Computed values

According to DFT-PBEsol, the Vac(Mg)⁰ defect (next to 1 Au, 6 Mg and 3 Rh) in Mg₈Rh₂Au (#2) (33-atom simulation cell, with respect to the elemental phases) has a formation energy E_f of 1.10 eV.
According to BLYP, a neutral Ga vacancy (site 3 of 7) in Ga7P4AsSb2 (Cm) (28-atom cell, from the pure elements) (remark: doubtful: it includes the strain energy of another functional's geometry) has a formation energy E_f of 2.09 eV.
According to r²SCAN+D3(BJ), a neutral H interstitial in Hf5Al11 (P4mm) (32-atom cell, Hf-rich) has a formation energy E_f of 0.14 eV.
According to DFT-r2SCAN, the Vac(Zr)⁰ defect (14-fold site) in Zr₃IrN (#63) (30-atom simulation cell, with respect to the elemental phases) has a formation energy E_f of 4.20 eV.
At the DFT-r2SCAN level, the Fᵢ⁰ defect in FrAsH (#12) (36-atom simulation cell, with respect to the elemental phases) shows a formation energy E_f of -3.85 eV.
At the DFT-HSE06 level, a neutral Ta vacancy (site 2 of 5) in Ta5VC3 (P3m1) (36-atom cell, from the pure elements) (remark: doubtful: it includes the strain energy of another functional's geometry) shows a formation energy E_f of 5.60 eV.
At the DFT-r2SCAN level, a neutral Mg vacancy in BaMgSi (Pnma) (24-atom cell, from the pure elements) shows a formation energy E_f of 1.73 eV.
At the DFT-HSE06 level, a neutral Ga-on-In antisite in InGa2As3 (Pmm2) (24-atom cell, from the pure elements) (remark: doubtful: it includes the strain energy of another functional's geometry) shows a formation energy E_f of -0.25 eV.